formula  case  method  remark  result
Mo-for-Al substitution at the (211) twin boundary in θ-CuAl2  2.71 solute atoms per nm²  PBEsol + Landauer transport  the same calculation in r2SCAN missed its lab check on pure metals' clean boundaries; may include another fault beside the boundary; may not be converged  excess specific resistance relative to the clean boundary 0.356 fΩ m²; specific resistance (resistance × area) 1.22 fΩ m²; mean electron reflection probability 54.7 %; G/A (Landauer) 0.4474 ×10¹⁵ S/m²
decomposition of CHCHCHC* into CCHCHC* and H* over the Mo/Si-terminated (110) facet of MoSi2 in its tetragonal phase  -  harmonic transition-state theory on RPBE//rev-vdW-DF2  -  log10 k_f(200 °C) in s⁻¹ 4.2; log10 k_f(300 °C) in s⁻¹ 5.8; log10 k_f(400 °C) in s⁻¹ 6.9; log10 of the backward rate constant in site⁻¹ s⁻¹ at 300 °C and unit coverages 6.3